Computed values

## moly disilicide [No. 139], Au impurity, element-rich limits at μi = μi(pure element) or where a vacancy formation energy reaches zero, other compounds neglected
DFT-r2SCAN results
remark: not checked against measurements; may not be converged with the cell's size; this route is in doubt
Q_int (equilibrium, Mo-rich, from the most stable site): 5.23 eV
Q_int (equilibrium, Si-rich, from the most stable site): 4.52 eV

## HfN [Fm-3m], dissolved Si, rich limits set by the pure elements or spontaneous vacancies, ignoring other compounds
DFT-r2SCAN results
remark: not checked against measurements
Q_int (equilibrium, Hf-rich, from the most stable site): 8.08 eV
Q_int (equilibrium, N-rich, from the most stable site): 7.20 eV